Calculated properties

DFT (PBEsol) gives Mg2Si2P3Sb (C2) (remark: without LO-TO splitting) a highest phonon wavenumber at q = 0 (without LO–TO splitting) of 470 cm-1.